At the RPBE//rev-vdW-DF2 level, the step HCOOH* + F* → HCOO* + HF* on Mo(110) with a preadsorbed F coverage of 7.1 nm⁻² (1.12 nm² cell) (remark: the layer rearranges into a higher form than its reference, and a lower one may exist; an adsorbed state may be short-lived) shows a reverse reaction barrier with respect to separately adsorbed products of 0.24 eV.